monoclinic Zn₃CdS₃Te [No. 8], uniaxial strain ε = +3% along [100] by WC -> energy relative to the unstrained structure 3.794 meV/atom, σ_uniaxial (tensile > 0) 1.786 GPa
tetragonal AlV₂ [No. 139] by HSEsol+SOC (remark: without LO-TO splitting) -> highest Γ-point phonon frequency 363 cm⁻¹